Compound, Symmetry, Functional, Result
BaScPd, P4/nmm, DFT-r2SCAN, magnitude of e²qQ/h at the Sc site 7.36 MHz; maximum scandium nuclear quadrupole resonance (NQR) frequency 1.58 MHz; main component V_zz of the EFG tensor at Pd -4.97 ×10²¹ V/m²; Pd quadrupolar asymmetry parameter η_Q 0.00; magnitude of e²qQ/h at the Pd site 79.3 MHz; maximum palladium nuclear quadrupole resonance (NQR) frequency 23.8 MHz
PdCuSn2, P2_1/m, DFT-r2SCAN, magnitude of e²qQ/h at the Cu site 20.9 MHz; maximum copper nuclear quadrupole resonance (NQR) frequency 10.7 MHz
C19H16ClNO, P-1, r2SCAN+rVV10, magnitude of e²qQ/h at the N site 4.38 MHz; maximum nitrogen nuclear quadrupole resonance (NQR) frequency 3.40 MHz; main component V_zz of the EFG tensor at Cl 34.6 ×10²¹ V/m²; Cl quadrupolar asymmetry parameter η_Q 0.10; magnitude of e²qQ/h at the Cl site 68.3 MHz; maximum chlorine nuclear quadrupole resonance (NQR) frequency 34.2 MHz
Ca2Ni3ZnGe4, P-4m2, DFT-r2SCAN, magnitude of e²qQ/h at the Zn site 0.648 MHz; maximum zinc nuclear quadrupole resonance (NQR) frequency 0.194 MHz
CaVF5, P21/c, r2SCAN+U, magnitude of e²qQ/h at the V site 9.48 MHz; maximum vanadium nuclear quadrupole resonance (NQR) frequency 2.03 MHz
MnGeOS, P4/nmm, DFT-r2SCAN, magnitude of e²qQ/h at the Ge site 46.1 MHz; maximum germanium nuclear quadrupole resonance (NQR) frequency 7.69 MHz; main component V_zz of the EFG tensor at O -3.57 ×10²¹ V/m²; O quadrupolar asymmetry parameter η_Q 0.00; magnitude of e²qQ/h at the O site 2.21 MHz; maximum oxygen nuclear quadrupole resonance (NQR) frequency 0.663 MHz
NaInPaCl6, P-31c, r2SCAN+rVV10, magnitude of e²qQ/h at the In site 7.03 MHz; maximum indium nuclear quadrupole resonance (NQR) frequency 1.17 MHz; main component V_zz of the EFG tensor at Cl 3.35 ×10²¹ V/m²; Cl quadrupolar asymmetry parameter η_Q 0.75; magnitude of e²qQ/h at the Cl site 6.62 MHz; maximum chlorine nuclear quadrupole resonance (NQR) frequency 3.61 MHz
Hf5In2Al, I4/mmm, DFT-r2SCAN, magnitude of e²qQ/h at the Al site 1.08 MHz; maximum aluminum nuclear quadrupole resonance (NQR) frequency 0.325 MHz
BaNiCo2F8, P-1, r2SCAN+U, magnitude of e²qQ/h at the Ni site 8.38 MHz; maximum nickel nuclear quadrupole resonance (NQR) frequency 4.30 MHz; main component V_zz of the EFG tensor at Co 6.42 ×10²¹ V/m²; Co quadrupolar asymmetry parameter η_Q 0.72; magnitude of e²qQ/h at the Co site 65.2 MHz; maximum cobalt nuclear quadrupole resonance (NQR) frequency 13.2 MHz
Ca2Pt2Ga, Immm, DFT-r2SCAN, magnitude of e²qQ/h at the Ga site 47.4 MHz; maximum gallium nuclear quadrupole resonance (NQR) frequency 24.4 MHz
Li2PtAl2, R-3m, DFT-r2SCAN, magnitude of e²qQ/h at the Al site 8.41 MHz; maximum aluminum nuclear quadrupole resonance (NQR) frequency 2.52 MHz
CuPdOSe, P4/nmm, DFT-r2SCAN, magnitude of e²qQ/h at the O site 10.4 MHz; maximum oxygen nuclear quadrupole resonance (NQR) frequency 3.11 MHz; main component V_zz of the EFG tensor at Se 27.2 ×10²¹ V/m²; Se quadrupolar asymmetry parameter η_Q 0.00
HfBi, Pmmn, r2SCAN+rVV10, magnitude of e²qQ/h at the Bi site 407 MHz; maximum bismuth nuclear quadrupole resonance (NQR) frequency 63.9 MHz
Hf2MoSb, P4/mmm, DFT-r2SCAN, magnitude of e²qQ/h at the Mo site 6.56 MHz; maximum molybdenum nuclear quadrupole resonance (NQR) frequency 1.97 MHz; main component V_zz of the EFG tensor at Sb 11.6 ×10²¹ V/m²; Sb quadrupolar asymmetry parameter η_Q 0.00; magnitude of e²qQ/h at the Sb site 152 MHz; maximum antimony nuclear quadrupole resonance (NQR) frequency 45.7 MHz
Na3Bi3USe8, R-3m, r2SCAN+rVV10, magnitude of e²qQ/h at the Bi site 62.4 MHz; maximum bismuth nuclear quadrupole resonance (NQR) frequency 9.62 MHz
Bi2InSe4, R-3m, r2SCAN+rVV10, magnitude of e²qQ/h at the In site 10.9 MHz; maximum indium nuclear quadrupole resonance (NQR) frequency 1.82 MHz
Zr3Co2Ru, Cmmm, DFT-r2SCAN, magnitude of e²qQ/h at the Ru site 15.1 MHz; maximum ruthenium nuclear quadrupole resonance (NQR) frequency 4.09 MHz
ThPd, Pnma, DFT-r2SCAN, magnitude of e²qQ/h at the Pd site 115 MHz; maximum palladium nuclear quadrupole resonance (NQR) frequency 34.3 MHz
ScHBr2, P6_3/mmc, r2SCAN+rVV10, magnitude of e²qQ/h at the H site 0.035 MHz; maximum hydrogen nuclear quadrupole resonance (NQR) frequency 0.026 MHz; main component V_zz of the EFG tensor at Br 6.15 ×10²¹ V/m²; Br quadrupolar asymmetry parameter η_Q 0.00; magnitude of e²qQ/h at the Br site 45.9 MHz; maximum bromine nuclear quadrupole resonance (NQR) frequency 23.0 MHz
MnGeSe3, P2_1/m, r2SCAN+rVV10, magnitude of e²qQ/h at the Ge site 7.15 MHz; maximum germanium nuclear quadrupole resonance (NQR) frequency 1.18 MHz
C16H14OS, Pc, r2SCAN+rVV10, magnitude of e²qQ/h at the S site 29.4 MHz; maximum sulfur nuclear quadrupole resonance (NQR) frequency 16.2 MHz
Sc2Ir4GaSi3, P-4m2, DFT-r2SCAN, magnitude of e²qQ/h at the Ga site 7.21 MHz; maximum gallium nuclear quadrupole resonance (NQR) frequency 3.60 MHz
LaMgAu4Al2, R-3m, DFT-r2SCAN, magnitude of e²qQ/h at the Mg site 2.67 MHz; maximum magnesium nuclear quadrupole resonance (NQR) frequency 0.801 MHz; main component V_zz of the EFG tensor at Al 0.86 ×10²¹ V/m²; Al quadrupolar asymmetry parameter η_Q 0.00; magnitude of e²qQ/h at the Al site 3.04 MHz; maximum aluminum nuclear quadrupole resonance (NQR) frequency 0.913 MHz
Rb2SrPa2O7, I4/mmm, DFT-r2SCAN, magnitude of e²qQ/h at the Sr site 1.37 MHz; maximum strontium nuclear quadrupole resonance (NQR) frequency 0.228 MHz; main component V_zz of the EFG tensor at Pa -3.34 ×10²¹ V/m²; Pa quadrupolar asymmetry parameter η_Q 0.00
CaRh2GaGe, P4/nmm, DFT-r2SCAN, magnitude of e²qQ/h at the Ga site 5.27 MHz; maximum gallium nuclear quadrupole resonance (NQR) frequency 2.64 MHz; main component V_zz of the EFG tensor at Ge -5.34 ×10²¹ V/m²; Ge quadrupolar asymmetry parameter η_Q 0.00; magnitude of e²qQ/h at the Ge site 25.3 MHz; maximum germanium nuclear quadrupole resonance (NQR) frequency 4.22 MHz
Ba2Pd6AsP, R-3m, DFT-r2SCAN, magnitude of e²qQ/h at the As site 30.4 MHz; maximum arsenic nuclear quadrupole resonance (NQR) frequency 15.2 MHz; main component V_zz of the EFG tensor at P 2.58 ×10²¹ V/m²; P quadrupolar asymmetry parameter η_Q 0.00
BaCuPuO5, C2/c, r2SCAN+U, magnitude of e²qQ/h at the Cu site 72.5 MHz; maximum copper nuclear quadrupole resonance (NQR) frequency 36.3 MHz
Ca2Pd4GeAs3, P-4m2, DFT-r2SCAN, magnitude of e²qQ/h at the Ge site 49.3 MHz; maximum germanium nuclear quadrupole resonance (NQR) frequency 8.21 MHz
Ca3Mg2Pt3In, Amm2, DFT-r2SCAN, magnitude of e²qQ/h at the In site 81.9 MHz; maximum indium nuclear quadrupole resonance (NQR) frequency 12.9 MHz
LiSmS2, R-3m, DFT-r2SCAN, magnitude of e²qQ/h at the S site 0.561 MHz; maximum sulfur nuclear quadrupole resonance (NQR) frequency 0.281 MHz
costibite CoSbS, Pmn21, DFT-r2SCAN, magnitude of e²qQ/h at the Sb site 489 MHz; maximum antimony nuclear quadrupole resonance (NQR) frequency 145 MHz; main component V_zz of the EFG tensor at S 5.73 ×10²¹ V/m²; S quadrupolar asymmetry parameter η_Q 0.90; magnitude of e²qQ/h at the S site 9.62 MHz; maximum sulfur nuclear quadrupole resonance (NQR) frequency 5.42 MHz
O-Ti2NbAl, -, DFT-r2SCAN, magnitude of e²qQ/h at the Nb site 14.7 MHz; maximum niobium nuclear quadrupole resonance (NQR) frequency 2.33 MHz; main component V_zz of the EFG tensor at Al 0.13 ×10²¹ V/m²; Al quadrupolar asymmetry parameter η_Q 0.99; magnitude of e²qQ/h at the Al site 0.470 MHz; maximum aluminum nuclear quadrupole resonance (NQR) frequency 0.125 MHz